a-InGaZnO4 at a low density of 5.24 g/cm³, O atom (neighbours In at 2.01 Å (which has 4 O), In at 2.11 Å (4 O), In at 2.14 Å (6 O); 2.23 Å from the defect) at an O vacancy (charge +1; the missing O was bonded to 2 In and 1 Zn; nearest metals Zn at 1.9 Å, In at 2.3 Å, In at 2.5 Å, Ga at 3.1 Å and Ga at 3.8 Å)
functional: LAK on r2SCAN geometries
remark: a learned potential made the glass; this form is never the stable one in HSE06
s-channel spin population in the atom's projector augmented-wave sphere: 0.007 electrons
on-site p spin magnetisation within the PAW radius: 0.036 electrons

non-crystalline In-Ga oxide of metal composition In:Ga = 1:5, O atom (neighbours Ga at 1.82 Å (which has 3 O), Ga at 2.04 Å (5 O), In at 2.14 Å (5 O); 3.03 Å from the defect) at an O vacancy (charge +1; the missing O was bonded to 3 Ga; nearest metals Ga at 1.8 Å, Ga at 2.2 Å, Ga at 2.4 Å, Ga at 3.4 Å and Ga at 3.5 Å)
functional: DFT (r2SCAN)
remark: a learned potential made the glass; this form is never the stable one in HSE06
s-channel spin population in the atom's projector augmented-wave sphere: 0.004 electrons
on-site p spin magnetisation within the PAW radius: 0.060 electrons

non-crystalline In2O3, In atom (neighbours O at 2.09, 2.10, 2.16 and 2.18 Å; nearest metal In at 3.31 Å; 1.98 Å from the defect) with the most spin in its sphere at an O vacancy (charge +1; the missing O was bonded to 4 In; nearest metals In at 2.0 Å, In at 2.2 Å, In at 2.3 Å, In at 2.7 Å and In at 3.4 Å)
functional: HSE06 on r2SCAN geometries
remark: a learned potential made the glass; it may ionize in a larger cell; this form is never the stable one in HSE06
s-channel spin population in the atom's projector augmented-wave sphere: 0.067 electrons
on-site p spin magnetisation within the PAW radius: 0.044 electrons
nd↑ − nd↓ in the atom's PAW sphere: 0.008 electrons

non-crystalline Ga-Zn oxide of metal composition Ga:Zn = 2:1, O atom (neighbours Ga at 1.85 Å (which has 3 O), Ga at 1.87 Å (4 O), Ga at 1.99 Å (5 O); 3.48 Å from the defect) at an O vacancy (charge +1; the missing O was bonded to 2 Ga and 1 Zn; nearest metals Ga at 1.8 Å, Zn at 2.4 Å, Ga at 3.0 Å, Ga at 3.1 Å and Ga at 3.2 Å)
functional: LAK on r2SCAN geometries
remark: a learned potential made the glass; this form is never the stable one in HSE06
s-channel spin population in the atom's projector augmented-wave sphere: 0.007 electrons
on-site p spin magnetisation within the PAW radius: 0.053 electrons

a-In–Ga–Zn–O with cation ratio In:Ga:Zn = 1:3:2, O atom (neighbours Ga at 1.90 Å (which has 3 O), Ga at 2.14 Å (5 O), In at 2.20 Å (5 O), In at 2.21 Å (5 O); 2.29 Å from the defect) at an O vacancy (charge +1; the missing O was bonded to 1 In, 1 Ga and 2 Zn; nearest metals Ga at 1.6 Å, Zn at 1.9 Å, Zn at 2.3 Å, In at 2.7 Å and Ga at 3.5 Å)
functional: DFT (r2SCAN)
remark: a learned potential made the glass; this form is never the stable one in HSE06
s-channel spin population in the atom's projector augmented-wave sphere: 0.005 electrons
on-site p spin magnetisation within the PAW radius: 0.049 electrons

a-In–Ga–Zn–O with cation ratio In:Ga:Zn = 2:1:2, In atom (neighbours O at 2.04, 2.08, 2.13, 2.16 and 2.18 Å; nearest metal Zn at 3.01 Å; 4.5 Å from the defect) at interstitial H (charge 0; as H on metal; nearest metals Zn at 1.7 Å, Ga at 3.0 Å, Zn at 3.4 Å, In at 3.4 Å and In at 3.5 Å)
functional: HSE06 on r2SCAN geometries
remark: a learned potential made the glass; the structure isn't a minimum in HSE06; this form is never the stable one in HSE06
s-channel spin population in the atom's projector augmented-wave sphere: -0.001 electrons
on-site p spin magnetisation within the PAW radius: 0.000 electrons
nd↑ − nd↓ in the atom's PAW sphere: 0.001 electrons

amorphous Ga2O3, Ga atom (neighbours O at 1.85, 1.88 and 1.93 Å; H at 2.05 Å; nearest metal Ga at 3.09 Å; 1.83 Å from the defect) with the most spin in its sphere at an O vacancy holding one H (charge 0; as H on metal; the missing O was bonded to 3 Ga; nearest metals Ga at 1.8 Å, Ga at 2.2 Å, Ga at 2.2 Å, Ga at 3.0 Å and Ga at 3.2 Å)
functional: HSE06 on r2SCAN geometries
remark: a learned potential made the glass; this form is never the stable one in HSE06
s-channel spin population in the atom's projector augmented-wave sphere: 0.208 electrons
on-site p spin magnetisation within the PAW radius: 0.115 electrons
nd↑ − nd↓ in the atom's PAW sphere: -0.002 electrons

non-crystalline In-Ga oxide of metal composition In:Ga = 1:2, Ga atom (neighbours O at 1.82, 1.87 and 1.90 Å; nearest metal Ga at 3.11 Å; 1.67 Å from the defect) with the most spin in its sphere at an O vacancy (charge +1; the missing O was bonded to 1 In and 2 Ga; nearest metals Ga at 1.7 Å, In at 2.1 Å, Ga at 2.5 Å, In at 3.1 Å and Ga at 3.6 Å)
functional: DFT (r2SCAN)
remark: a learned potential made the glass; this form is never the stable one in HSE06
s-channel spin population in the atom's projector augmented-wave sphere: 0.072 electrons
on-site p spin magnetisation within the PAW radius: 0.087 electrons
nd↑ − nd↓ in the atom's PAW sphere: 0.008 electrons

a-In–Ga–Zn–O with cation ratio In:Ga:Zn = 10:1:1, In atom (neighbours O at 2.17, 2.18, 2.18, 2.23, 2.25 and 2.27 Å; nearest metal In at 3.08 Å; 4.69 Å from the defect) at an O vacancy (charge +1; the missing O was bonded to 3 In; nearest metals In at 2.0 Å, In at 2.2 Å, In at 2.3 Å, In at 3.1 Å and In at 3.6 Å)
functional: DFT (r2SCAN)
remark: a learned potential made the glass; it may ionize in a larger cell; this form is never the stable one in HSE06
s-channel spin population in the atom's projector augmented-wave sphere: 0.005 electrons
on-site p spin magnetisation within the PAW radius: 0.001 electrons
nd↑ − nd↓ in the atom's PAW sphere: 0.000 electrons

amorphous In-Ga-Zn oxide (In:Ga:Zn = 1:3:6), Ga atom (neighbours O at 1.81, 1.85, 1.90 and 1.92 Å; nearest metal In at 2.91 Å; 2.73 Å from the defect) at interstitial H (charge 0; as H on metal; nearest metals Zn at 1.8 Å, Zn at 2.4 Å, Ga at 2.7 Å, Ga at 2.8 Å and In at 3.3 Å)
functional: DFT (r2SCAN)
remark: a learned potential made the glass; the structure isn't a minimum in HSE06; this form is never the stable one in HSE06
s-channel spin population in the atom's projector augmented-wave sphere: -0.001 electrons
on-site p spin magnetisation within the PAW radius: -0.002 electrons
nd↑ − nd↓ in the atom's PAW sphere: 0.000 electrons

non-crystalline In-Zn oxide of metal composition In:Zn = 1:1, Zn atom (neighbours O at 1.84, 1.89 and 2.01 Å; nearest metal Zn at 2.82 Å; 2.4 Å from the defect) at an O vacancy (charge +1; the missing O was bonded to 1 In and 3 Zn; nearest metals In at 1.7 Å, Zn at 2.2 Å, Zn at 2.4 Å, Zn at 2.9 Å and Zn at 3.3 Å)
functional: LAK on r2SCAN geometries
remark: a learned potential made the glass; it may ionize in a larger cell; this form is never the stable one in HSE06
s-channel spin population in the atom's projector augmented-wave sphere: 0.001 electrons
on-site p spin magnetisation within the PAW radius: 0.015 electrons
nd↑ − nd↓ in the atom's PAW sphere: 0.017 electrons

non-crystalline In-Zn oxide of metal composition In:Zn = 2:1, In atom (neighbours O at 2.08, 2.08, 2.16 and 2.29 Å; H at 1.81 Å; nearest metal In at 2.99 Å; 1.81 Å from the defect) at an O vacancy holding one H (charge 0; as H on metal; the missing O was bonded to 3 In; nearest metals In at 1.7 Å, Zn at 2.4 Å, In at 2.5 Å, Zn at 2.5 Å and Zn at 3.2 Å)
functional: HSE06 on r2SCAN geometries
remark: a learned potential made the glass; the structure isn't a minimum in HSE06; it may ionize in a larger cell; this form is never the stable one in HSE06
s-channel spin population in the atom's projector augmented-wave sphere: -0.005 electrons
on-site p spin magnetisation within the PAW radius: 0.003 electrons
nd↑ − nd↓ in the atom's PAW sphere: 0.010 electrons

non-crystalline Ga-Zn oxide of metal composition Ga:Zn = 5:1, Ga atom (neighbours O at 1.85, 1.87, 1.91 and 1.94 Å; nearest metal Ga at 2.66 Å; 2.3 Å from the defect) at an O vacancy holding one H (charge 0; as H on metal; the missing O was bonded to 2 Ga and 2 Zn; nearest metals Zn at 1.8 Å, Ga at 1.9 Å, Zn at 2.2 Å, Ga at 2.3 Å and Ga at 3.2 Å)
functional: DFT (r2SCAN)
remark: a learned potential made the glass; this form is never the stable one in HSE06
s-channel spin population in the atom's projector augmented-wave sphere: 0.023 electrons
on-site p spin magnetisation within the PAW radius: 0.054 electrons
nd↑ − nd↓ in the atom's PAW sphere: 0.024 electrons

amorphous In-Ga-Zn oxide (In:Ga:Zn = 1:1:2), In atom (neighbours O at 2.03, 2.05, 2.06, 2.17 and 2.37 Å; nearest metal Zn at 3.23 Å; 3.92 Å from the defect) at an O vacancy (charge +1; the missing O was bonded to 1 In, 1 Ga and 2 Zn; nearest metals Zn at 2.2 Å, Ga at 2.3 Å, In at 2.5 Å, Zn at 2.7 Å and Zn at 2.9 Å)
functional: LAK on r2SCAN geometries
remark: a learned potential made the glass; this form is never the stable one in HSE06
s-channel spin population in the atom's projector augmented-wave sphere: 0.002 electrons
on-site p spin magnetisation within the PAW radius: -0.001 electrons
nd↑ − nd↓ in the atom's PAW sphere: 0.001 electrons

amorphous In-Zn oxide (In:Zn = 1:3), In atom (neighbours O at 2.07, 2.14, 2.15, 2.18 and 2.28 Å; H at 2.30 Å; nearest metal Zn at 2.97 Å; 2.3 Å from the defect) at an O vacancy holding two H (charge +1; as two H on metals; the missing O was bonded to 1 In and 3 Zn; nearest metals Zn at 1.9 Å, Zn at 2.1 Å, Zn at 2.2 Å, In at 2.4 Å and Zn at 3.0 Å)
functional: DFT (r2SCAN)
remark: a learned potential made the glass; the structure isn't a minimum in HSE06; this form is never the stable one in HSE06
s-channel spin population in the atom's projector augmented-wave sphere: -0.001 electrons
on-site p spin magnetisation within the PAW radius: 0.000 electrons
nd↑ − nd↓ in the atom's PAW sphere: 0.003 electrons

a-In–Ga–Zn–O with cation ratio In:Ga:Zn = 5:1:6, Zn atom (neighbours O at 1.90, 1.93 and 1.96 Å; nearest metal Zn at 2.97 Å; 1.92 Å from the defect) with the most spin in its sphere at an O vacancy (charge +1; the missing O was bonded to 4 Zn; nearest metals Zn at 1.8 Å, Zn at 1.8 Å, Zn at 1.9 Å, Zn at 2.1 Å and Ga at 3.4 Å)
functional: HSE06 on r2SCAN geometries
remark: a learned potential made the glass; it may ionize in a larger cell; this form is never the stable one in HSE06
s-channel spin population in the atom's projector augmented-wave sphere: 0.036 electrons
on-site p spin magnetisation within the PAW radius: 0.041 electrons
nd↑ − nd↓ in the atom's PAW sphere: 0.011 electrons

a-In–Ga–Zn–O with cation ratio In:Ga:Zn = 2:1:3, In atom (neighbours O at 2.11, 2.15, 2.16 and 2.22 Å; nearest metal In at 3.02 Å; 3.68 Å from the defect) with the most spin in its sphere at an O vacancy holding one H (charge 0; as H on metal; the missing O was bonded to 3 In and 1 Zn; nearest metals In at 2.0 Å, In at 2.1 Å, Zn at 2.4 Å, Zn at 3.2 Å and Zn at 3.2 Å)
functional: HSE06 on r2SCAN geometries
remark: a learned potential made the glass; it may ionize in a larger cell; this form is never the stable one in HSE06
s-channel spin population in the atom's projector augmented-wave sphere: 0.116 electrons
on-site p spin magnetisation within the PAW radius: 0.048 electrons
nd↑ − nd↓ in the atom's PAW sphere: 0.008 electrons

amorphous In-Ga-Zn oxide (In:Ga:Zn = 2:1:1), In atom (neighbours O at 2.05, 2.05, 2.10, 2.17 and 2.35 Å; nearest metal In at 3.29 Å; 4.83 Å from the defect) at an O vacancy (charge +1; the missing O was bonded to 3 In and 1 Ga; nearest metals In at 1.9 Å, Ga at 2.2 Å, In at 2.7 Å, In at 3.4 Å and In at 3.6 Å)
functional: DFT (r2SCAN)
remark: a learned potential made the glass; this form is never the stable one in HSE06
s-channel spin population in the atom's projector augmented-wave sphere: 0.005 electrons
on-site p spin magnetisation within the PAW radius: 0.004 electrons
nd↑ − nd↓ in the atom's PAW sphere: 0.001 electrons

non-crystalline Ga-Zn oxide of metal composition Ga:Zn = 1:2, O atom (neighbours Ga at 1.83 Å (which has 3 O), Zn at 2.00 Å (4 O), Zn at 2.07 Å (4 O), Ga at 2.13 Å (5 O); 2.98 Å from the defect) at an O vacancy (charge +1; the missing O was bonded to 2 Ga and 1 Zn; nearest metals Ga at 1.7 Å, Ga at 1.7 Å, Zn at 2.2 Å, Zn at 2.7 Å and Zn at 3.6 Å)
functional: HSE06 on r2SCAN geometries
remark: a learned potential made the glass; this form is never the stable one in HSE06
s-channel spin population in the atom's projector augmented-wave sphere: 0.004 electrons
on-site p spin magnetisation within the PAW radius: 0.070 electrons

non-crystalline Ga-Zn oxide of metal composition Ga:Zn = 1:5, Zn atom (neighbours O at 1.93, 1.97 and 2.03 Å; nearest metal Zn at 2.80 Å; 1.5 Å from the defect) with the most spin in its sphere at an O vacancy (charge +1; the missing O was bonded to 4 Zn; nearest metals Zn at 1.5 Å, Zn at 2.0 Å, Zn at 2.0 Å, Zn at 2.9 Å and Zn at 3.5 Å)
functional: DFT (r2SCAN)
remark: a learned potential made the glass; this form is never the stable one in HSE06
s-channel spin population in the atom's projector augmented-wave sphere: 0.031 electrons
on-site p spin magnetisation within the PAW radius: 0.044 electrons
nd↑ − nd↓ in the atom's PAW sphere: 0.015 electrons

non-crystalline Ga-Zn oxide of metal composition Ga:Zn = 1:1, H atom (neighbours Zn at 1.68 Å (which has 3 O), Ga at 2.08 Å (4 O); nearest O at 2.41 and 2.53 Å; H at 1.52 Å) with the most spin in its sphere at an O vacancy holding two H (charge +1; as two H on metals; the missing O was bonded to 2 Ga and 1 Zn; nearest metals Ga at 2.0 Å, Zn at 2.0 Å, Ga at 2.4 Å, Zn at 3.1 Å and Ga at 3.2 Å)
functional: DFT (r2SCAN)
remark: a learned potential made the glass; the structure isn't a minimum in HSE06; this form is never the stable one in HSE06
s-channel spin population in the atom's projector augmented-wave sphere: 0.152 electrons